Task: estimate the r²SCAN result for Sn$_4$TiZr$_3$O$_{12}$ (Pm).
Answer: volume 14.2 Å³ per atom

Q: What does HSE06 give for Sc$_2$Sr$_2$O$_5$ (Cmce)?
A: The volume is 12.7 Å³ per atom.

Task: estimate the r2SCAN+rVV10 result for Sc$_3$Te$_4$ (R3m).
Answer: density 5.33 g/cm³, energy above competing phases 84 meV/atom, cohesive energy 4.61 eV/atom and states at Fermi level 0.34 per eV per atom

Q: What does r²SCAN give for Pd$_7$Np (Fm$\bar{3}$m)?
A: The volume is 16.1 Å³ per atom.

Q: What does the study of a defect in DD-RSH-CAM (with r2SCAN+rVV10's lattice and size correction) give for $\mathrm{Cd_{i}}$ in Zn$_2$Cd$_2$Te$_3$Se (C2)?
A: The defect's donor level by DD-RSH-CAM, below the conduction-band bottom is 0.24 eV and the defect's deepest level by DD-RSH-CAM, from the nearer band edge is 0.60 eV.

Task: estimate the r2SCAN+rVV10 result for AuYTe$_2$ (P3m1).
Answer: bulk modulus 60 GPa

Q: What does r²SCAN give for the (102) surface of GaZn$_2$CuSe$_4$ (I$\bar{4}$)?
A: The surface energy is 0.44 J/m².

Q: What does r2SCAN+rVV10 give for the (116) surface of Ag$_3$GeTe$_4$ (I$\bar{4}$2m)?
A: The surface energy is 0.43 J/m².

Task: estimate the r2SCANh result for Pt$_7$Sr$_8$GeTe$_8$O$_{48}$ (P312).
Answer: formation energy -1.61 eV per atom

Q: What does r²SCAN give for Ga$_3$Pt$_4$Y$_2$ (Cmce)?
A: The density is 12.10 g/cm³, the energy above competing phases is 6 meV/atom, the cohesive energy is 5.49 eV/atom and the states at Fermi level is 0.45 per eV per atom.

Q: What does r2SCAN+rVV10 give for YSiTe$_3$ (P2$_1$/m)?
A: The density is 5.32 g/cm³, the energy above competing phases is 224 meV/atom, the cohesive energy is 4.02 eV/atom and the states at Fermi level is 0.31 per eV per atom.

Task: estimate the r²SCAN result for the (10$\bar{1}$2) surface of Ti$_3$CdN$_2$ (P6$_3$/mmc).
Answer: work function 3.48 eV